Calculated properties

a-InGaZnO4 (cooling rate 270 K/ps), O atom (of a hydroxyl; neighbours Zn at 2.08 Å (which has 5 O), Zn at 2.11 Å (4 O), In at 2.19 Å (5 O); H at 0.975 Å; 0.98 Å from the defect) at interstitial H (charge +1; as a hydroxyl; nearest metals Zn at 2.5 Å, Zn at 2.5 Å, In at 2.7 Å, Ga at 3.0 Å and Ga at 3.0 Å), broadening = 1 eV, energy calibrated to expt. ZnO peak by r2SCAN with half a core hole (remark: such values missed their lab check; a learned potential made the glass) → O K-edge onset energy (σ = 0.25 Mb) 533.73 eV, center of gravity of the O K-edge absorption from 528 to 548 eV 540.01 eV, position of the 1st of 3 absorption peaks at the O K edge 537.1 eV, O K-edge photoabsorption peak location (no. 2 of 3) 539.4 eV, oxygen K-edge NEXAFS peak position (3rd peak out of 3) 542.3 eV